DFT results

When Pt incorporated on the Ga sublattice in zinc blende gallium phosphide is calculated with r²SCAN, the minimum Pt–P interatomic distance in charge state -3 is 2.28 Å and the Pt displacement from the ideal lattice site, charge state -3 is 0.02 Å.